{"compound": "FeCoNi", "space_group": "C2/m", "system": "(100) surface, 18.1-Å-thick slab", "method": "DFT-PBEsol", "surface energy per unit area [J m⁻²]": 2.33}
{"compound": "Pb2SnSeTe2", "space_group": "Imm2", "system": "(100) surface, 8.9-Å-thick slab", "method": "DFT-PBEsol", "surface energy per unit area [J m⁻²]": 0.32}
{"compound": "TiO2", "space_group": "Pnma", "system": "(001) surface, 13.6-Å-thick slab", "method": "AM05", "remark": "doubtful: it includes the strain energy of another functional's geometry", "surface energy per unit area [J m⁻²]": 0.86, "observed": "TiO2 (rutile, P42/mnm): mean surface energy 2.2 J/m² (calorimetry)"}
{"compound": "ordered W0.5Mo0.5Si2", "space_group": "Cmmm", "system": "(100) surface, 6.7-Å-thick slab", "method": "PET-OMat-S (machine-learned potential)", "surface energy per unit area [J m⁻²]": 2.05}